Within rev-vdW-DF2, F2 on TiN(111) with surface NH groups at full coverage in the next nitrogen lattice positions (coverage 1.08 per nm², reacted: split into 2 × F (on Ti), 1 F-F bond opened) (remark: an idealized termination) is found to have a min. d(F–Ti), adsorbate F to surface Ti of 1.84 Å.